{"formula": "tetragonal zinc gallium selenide", "sg": "P-42m", "xc": "HISS", "lowest optical phonon at the zone centre (negative if imaginary) [cm⁻¹]": 81.71}
{"formula": "monoclinic In3Al2Bi2", "sg": "C2/m", "xc": "PBEsol", "lowest optical phonon at the zone centre (negative if imaginary) [cm⁻¹]": 38.15}
{"formula": "SrAu2Sn2", "sg": "P21/m", "xc": "PBEsol", "lowest optical phonon at the zone centre (negative if imaginary) [cm⁻¹]": 30.58}
{"formula": "LiSr2NSe", "sg": "P4/mmm", "xc": "PBEsol", "lowest optical phonon at the zone centre (negative if imaginary) [cm⁻¹]": 51.12}
{"formula": "orthorhombic Fe2Pd4CuPt", "sg": "Cmmm", "case": "at 12 GPa", "xc": "MACE-MPA-0 (machine-learned potential)", "lowest optical phonon at the zone centre (negative if imaginary) [cm⁻¹]": 54.44}
{"formula": "BaS2", "sg": "Immm", "xc": "HSE06", "lowest optical phonon at the zone centre (negative if imaginary) [cm⁻¹]": 97.75}
{"formula": "orthorhombic W5Au", "sg": "Cmmm", "xc": "r²SCAN", "lowest optical phonon at the zone centre (negative if imaginary) [cm⁻¹]": 27.62}
{"formula": "orthorhombic silver aluminate", "sg": "Pna2_1", "case": "+3% uniaxial strain along [001]", "xc": "r²SCAN", "lowest optical phonon at the zone centre (negative if imaginary) [cm⁻¹]": 50.81, "mean electronic relative permittivity": 3.893, "long-wavelength refractive index (mean over directions)": 1.973}
{"formula": "tetragonal ZrVAs", "sg": "I4/mmm", "xc": "PBEsol", "lowest optical phonon at the zone centre (negative if imaginary) [cm⁻¹]": 120.1}
{"formula": "rhombohedral B6Ge", "sg": "R-3m", "xc": "HISS", "lowest optical phonon at the zone centre (negative if imaginary) [cm⁻¹]": 167.8}
{"formula": "trigonal CsInW2O8", "sg": "P-3m1", "xc": "r²SCAN", "lowest optical phonon at the zone centre (negative if imaginary) [cm⁻¹]": -35.81, "mean electronic relative permittivity": 2.696, "long-wavelength refractive index (mean over directions)": 1.642, "birefringence (extraordinary less ordinary index)": -0.035}
{"formula": "trigonal FrAg3S2", "sg": "P-3m1", "xc": "PET-MAD-S 1.6 (machine-learned potential)", "remark": "doubtful: it relaxed to a cell whose proportions differ from the given one's by over 8%", "lowest optical phonon at the zone centre (negative if imaginary) [cm⁻¹]": 42.95}
{"formula": "MgZrZn", "sg": "P4/nmm", "xc": "PBEsol", "lowest optical phonon at the zone centre (negative if imaginary) [cm⁻¹]": 70.22}
{"formula": "orthorhombic sulphur dioxide", "sg": "Pmc2_1", "xc": "PET-OMat-S+D3(BJ) (machine-learned potential)", "lowest optical phonon at the zone centre (negative if imaginary) [cm⁻¹]": -73.59}
{"formula": "ZrGa2-type TiAl2", "case": "+6.75% shear strain between [100] and [001]", "xc": "r²SCAN", "lowest optical phonon at the zone centre (negative if imaginary) [cm⁻¹]": 222.6}
{"formula": "Cd2Be2S3Se", "sg": "R3m", "xc": "PBEsol", "lowest optical phonon at the zone centre (negative if imaginary) [cm⁻¹]": 33.10, "mean electronic relative permittivity": 6.143, "long-wavelength refractive index (mean over directions)": 2.478}
{"formula": "rhombohedral PbBi2S4", "sg": "R-3m", "xc": "r2SCAN+rVV10", "lowest optical phonon at the zone centre (negative if imaginary) [cm⁻¹]": 31.04}
{"formula": "monoclinic Pb3Sn3SeS5", "sg": "Cm", "case": "-0.75% biaxial strain in the (100) plane", "xc": "PBEsol", "lowest optical phonon at the zone centre (negative if imaginary) [cm⁻¹]": 45.40}
{"formula": "hexagonal AuCrO2", "sg": "P6_3/mmc", "xc": "MACE-MPA-0 (machine-learned potential)", "remark": "not the ground state", "lowest optical phonon at the zone centre (negative if imaginary) [cm⁻¹]": 59.47}
{"formula": "rhombohedral In2Sb2S3Se3", "sg": "R3m", "xc": "PET-OMat-S+D3(BJ) (machine-learned potential)", "lowest optical phonon at the zone centre (negative if imaginary) [cm⁻¹]": 23.99}
{"formula": "trigonal Sr2SF2", "sg": "P-3m1", "xc": "vdW-DF-C09", "lowest optical phonon at the zone centre (negative if imaginary) [cm⁻¹]": 106.5}
{"formula": "orthorhombic TiIrCu", "sg": "Cmcm", "case": "on the lattice of ZrIrCu", "xc": "PBEsol", "lowest optical phonon at the zone centre (negative if imaginary) [cm⁻¹]": 57.88}
{"formula": "tetragonal Sc4HfTiIn6", "sg": "I4/mmm", "case": "+1.5% biaxial strain in the (001) plane", "xc": "PET-OMat-S (machine-learned potential)", "lowest optical phonon at the zone centre (negative if imaginary) [cm⁻¹]": 62.44}
{"formula": "monoclinic Mo5W", "sg": "C2/m", "case": "on the lattice of Mn5W", "xc": "PBEsol", "lowest optical phonon at the zone centre (negative if imaginary) [cm⁻¹]": 187.0}